Ge1 O6 Si2 [No. 21], +1.6% biaxial strain parallel to (001), zero out-of-plane strain by mBJ (remark: doubtful) → harmonic mean of the directional hole effective masses 4.227 mₑ
Cs2 I6 Li1 Y1 [No. 225], +2% [110] uniaxial strain by DFT-HSE06 (remark: doubtful) → harmonic mean of the directional hole effective masses 0.914 mₑ
C2 F2 O4 Xe1 [No. 12], under 6 GPa pressure by rVV10 (remark: doubtful) → harmonic mean of the directional hole effective masses 2.626 mₑ
CTe2 (carbon ditelluride) [No. 136] by r2SCAN+D3(BJ) → harmonic mean of the directional hole effective masses 0.522 mₑ
Mn4 Si7 [No. 116], +1.6% [001] uniaxial strain by AM05 → harmonic mean of the directional hole effective masses 1.940 mₑ
Pb2 S4 Sn1 Zn1 [No. 6] by MS0 → harmonic mean of the directional hole effective masses 0.668 mₑ
Cd2Zn2Se3Te [C2] by DFT-PBEsol → harmonic mean of the directional hole effective masses 0.163 mₑ
Ca1 Lu2 O4 [No. 227] by DFT-r2SCAN (remark: doubtful) → harmonic mean of the directional hole effective masses 1.801 mₑ
ZnAlPSe [R3m] by WC → harmonic mean of the directional hole effective masses 0.295 mₑ, isotropic shear modulus μ (Hill approximation) 37.30 GPa, Hill Young's modulus EH 95.64 GPa, C11 130.4 GPa, C12 48.48 GPa
Cu1 Sc1 Se2 [No. 166] by DFT-r2SCAN → harmonic mean of the directional hole effective masses 0.399 mₑ, C11 72.38 GPa, C12 27.27 GPa, C13 45.71 GPa, C33 200.9 GPa
CuPt-ordered Ga2PAs [R3m], at 2 GPa by GLLB-SC → harmonic mean of the directional hole effective masses 0.187 mₑ
C4H5N3O5 [No. 2], (001) in-plane biaxial strain of -3.6% by r2SCAN+D4 (remark: doubtful) → harmonic mean of the directional hole effective masses 5.109 mₑ
Bi3 Nb1 O7 [No. 20] by DFT-r2SCAN (remark: doubtful) → harmonic mean of the directional hole effective masses 1.310 mₑ
C14H8Se2 [P21/c], -1% biaxial strain in the (100) plane by r2SCAN+rVV10 → harmonic mean of the directional hole effective masses 3.634 mₑ
N2 Si1 [No. 205], (001) in-plane biaxial strain of -2.4% by DFT-r2SCAN (remark: doubtful) → harmonic mean of the directional hole effective masses 0.717 mₑ
Ba1 Ge1 Li2 O4 [No. 121] by DFT-PBEsol (remark: doubtful) → harmonic mean of the directional hole effective masses 1.159 mₑ
Al1 Ga1 S1 Se1 Te1 [No. 1], (100) in-plane biaxial strain of -1.5% by PBEsol+SOC → harmonic mean of the directional hole effective masses 0.427 mₑ
BaPdS2 [Cmcm] by TASK (remark: doubtful) → harmonic mean of the directional hole effective masses 1.281 mₑ
ruthenocene (C10H10Ru) by optB88-vdW → harmonic mean of the directional hole effective masses 4.958 mₑ
B1 Ba1 Ga1 O4 [No. 62], at the lattice parameters of PbGaBO4 by DFT-PBEsol (remark: doubtful) → harmonic mean of the directional hole effective masses 2.329 mₑ
O4 Pt1 Se1 [No. 63] by DFT-HSE06 (remark: doubtful) → harmonic mean of the directional hole effective masses 2.985 mₑ
Hf1 S6 Sn1 Zr1 [No. 156] by DFT-r2SCAN → harmonic mean of the directional hole effective masses 0.875 mₑ
Cd4 Mg2 Se1 Te5 [No. 8] by DFT-PBEsol → harmonic mean of the directional hole effective masses 0.224 mₑ
NaBaTiBiO6 [F-43m] by DFT (LDA) (remark: doubtful) → harmonic mean of the directional hole effective masses 1.271 mₑ
Al3 B1 N6 Sc2 [No. 146] by SCAN+rVV10 → harmonic mean of the directional hole effective masses 3.134 mₑ
Ag1 K5 O2 Se1 [No. 123], +1% [001] uniaxial strain by DFT-r2SCAN (remark: doubtful) → harmonic mean of the directional hole effective masses 2.321 mₑ
Al1 Sb1 Se1 [No. 8] by rev-vdW-DF2 → harmonic mean of the directional hole effective masses 0.395 mₑ
Mg3Hg2S4Se [I-4m2] by DFT-r2SCAN → harmonic mean of the directional hole effective masses 0.506 mₑ
ZnN6 [C2], at 2 GPa by vdW-DF2 (remark: doubtful) → harmonic mean of the directional hole effective masses 1.748 mₑ
Ba1 P10 Si7 [No. 1], (001) in-plane biaxial strain of +0.8% by DFT-r2SCAN (remark: doubtful) → harmonic mean of the directional hole effective masses 1.314 mₑ
Mg2ZnBN3 [P63/mmc], -2.25% biaxial strain in the (0001) plane, other dimensions held by DFT (LDA) → harmonic mean of the directional hole effective masses 0.490 mₑ
Li3SbS3 [R-3], +2% biaxial strain in the (0001) plane, other dimensions held by DFT-PBEsol → harmonic mean of the directional hole effective masses 1.048 mₑ, strain-induced change in total energy 3.136 meV/atom, ⟨σ∥⟩ (tension positive) 1.351 GPa